1. homogeneous gas reaction Al(C₂H₅)₃ + H → Al(CH₃CH)(C₂H₅)₂ + H₂ (abstraction by H): ωB97X-D3(BJ) R_C–H (reacting bond in reactant 1) 1.11 Å, Mayer bond index for the C-H bond that reacts in the first reactant 0.90, Al Hirshfeld charge (first reactant) 0.57 e, reaction-centre C charge in the first reactant by Hirshfeld partitioning -0.26 e
2. the gas-phase abstraction Rh(EtCp)(cod) + CH3 → Rh(cyclo[C(CHCH3)CHCHCHCH])(cod) + CH4, cod: 1,5-cyclooctadiene: ωB97X-D3(BJ) R_C–H (reacting bond in reactant 1) 1.10 Å, Mayer bond index for the C-H bond that reacts in the first reactant 0.93, Rh Hirshfeld charge (first reactant) 0.35 e, reaction-centre C charge in the first reactant by Hirshfeld partitioning -0.07 e
3. abstraction transition state of Sn(CH₃)₄(g) + H(g) → Sn(CH₂)(CH₃)₃(g) + H₂(g), doublet-state reaction: ωB97X-D3(BJ) d(C–H) of the breaking bond 1.38 Å, Mayer bond order (MBO) of the C–H bond being broken 0.44, H–H distance of the bond being formed 0.93 Å, Mayer bond index of the incipient H–H bond 0.53
4. gas-phase abstraction Ru(cymene)(chd) + OH → Ru(cyclo[CH2CHCHCHCHCH])(cymene) + H2O, chd: 1,3-cyclohexadiene, cymene: p-cymene: ωB97X-D3(BJ) R_C–H (reacting bond in reactant 1) 1.11 Å, Mayer bond index for the C-H bond that reacts in the first reactant 0.93, Ru Hirshfeld charge (first reactant) 0.32 e, reaction-centre C charge in the first reactant by Hirshfeld partitioning -0.08 e